{"formula": "rhombohedral BaCo2(AsO4)2", "sg": "R-3, No. 148", "xc": "r2SCAN", "modulus of elasticity in shear [GPa]": 40, "Young's modulus [GPa]": 100}
{"formula": "tetragonal Cd3P2", "xc": "r2SCAN", "modulus of elasticity in shear [GPa]": 24, "Young's modulus [GPa]": 64, "lab value": "Young's modulus 81 GPa (polycrystal, ultrasonic wave velocities)"}
{"formula": "tetragonal Fe5GeB2", "sg": "I4/mcm, No. 140", "xc": "r2SCAN", "modulus of elasticity in shear [GPa]": 114, "Young's modulus [GPa]": 286}
{"formula": "InNbO4", "sg": "P2/c", "xc": "r2SCAN", "modulus of elasticity in shear [GPa]": 68, "Young's modulus [GPa]": 181}
{"formula": "tetragonal CaAu4Cd2", "sg": "I4/mmm, No. 139", "xc": "r2SCAN", "modulus of elasticity in shear [GPa]": 24, "Young's modulus [GPa]": 68}
{"formula": "tetragonal La2Al2Sn", "sg": "P4/mbm, No. 127", "xc": "r2SCAN", "modulus of elasticity in shear [GPa]": 35, "Young's modulus [GPa]": 87}
{"formula": "K2MgTe2", "sg": "Ibam", "xc": "r²SCAN+rVV10", "modulus of elasticity in shear [GPa]": 8, "Young's modulus [GPa]": 21}
{"formula": "monoclinic Be15MoO16", "sg": "Cm, No. 8", "xc": "r2SCAN", "modulus of elasticity in shear [GPa]": 129, "Young's modulus [GPa]": 321}